Computed values

Q: What does MS0 give for CaAg2GeS4 (space group I222)?
A: The mean electron mass is 0.30 electron masses.

Q: What does DFT-r2SCAN give for V₂LuK₃O₈ (space group No. 164)?
A: The lowest optical phonon at the zone centre (negative if imaginary) is 34.82 cm⁻¹, the mean electronic relative permittivity is 3.226, the long-wavelength refractive index (mean over directions) is 1.796 and the birefringence (extraordinary less ordinary index) is -0.017.